[DFT-LDA] Li₂FeCoP₂ (space group No. 115), sodium replacing lithium, 1 in every 8 substituted (remark: doubtful: it includes the strain energy of another functional's geometry): substitution energy = 0.84 eV
[GGA-PBE] Ti₅Pd₃Si₈ (space group No. 6), nickel replacing palladium (site 1 of 3), 1 in every 6 substituted (remark: doubtful: it includes the strain energy of another functional's geometry): substitution energy = 0.31 eV
[revPBE+D3] CuAu-I GaAlAs₂, phosphorus replacing arsenic, 1 in every 16 substituted (remark: doubtful: it includes the strain energy of another functional's geometry): substitution energy = -0.21 eV
[PET-OMat-S (machine-learned potential)] WTiS₂Te₂ (space group No. 187), arsenic replacing tellurium, 1 in every 8 substituted (remark: doubtful: it includes the strain energy of another functional's geometry): substitution energy = 0.33 eV
[rVV10] Mo₂S₂SeTe (space group No. 156), arsenic replacing selenium (site 1 of 2), 1 in every 6 substituted: substitution energy = 1.14 eV
[GGA-PBE] Al₂NP (space group No. 166), germanium replacing phosphorus, 1 in every 7 substituted: substitution energy = 1.01 eV
[PBE+D3(BJ)] LiBeAs (space group No. 129), germanium replacing arsenic, 1 in every 8 substituted (remark: doubtful: it includes the strain energy of another functional's geometry): substitution energy = 1.25 eV
[GGA-PBE] rocksalt PbSe (space group No. 225), tin replacing lead, 1 in every 16 substituted (remark: doubtful): substitution energy = 0.37 eV